First-principles data

Calculations on tetragonal Cu<sub>2</sub>FeInSe<sub>4</sub> in P-4m2, tetragonal (temperature: 300) with r²SCAN (remark: without scattering by spins) yield a maximum directional lattice thermal conductivity at 300 K from the Boltzmann transport equation with r2SCAN of 6.97 W/m·K, an average lattice thermal conductivity κ<sub>L</sub> at 300 K without isotope scattering (Boltzmann transport equation, r2SCAN) of 6.41 W/m·K, an a-axis lattice thermal conductivity at 300 K (r2SCAN, phonon BTE) of 6.97 W/m·K, a κ<sub>ph</sub>(300 K) parallel to b from the Peierls–Boltzmann equation at the r²SCAN level of 6.97 W/m·K and a lattice contribution to the c-axis thermal conductivity at 300 K from Boltzmann transport theory at the r2SCAN level of 5.15 W/m·K.